Calculated properties

formula & space group & case & functional & result \\
\hline
GdLuO$_3$ & P6$_3$/mmc & fixed GdScO$_3$ cell & PBEsol & magnetic moment per atom 1.40 μB per atom \\
Ba3PbO4 & Amm2 & - & mTASK & optical transition energy (median) 9.306 eV \\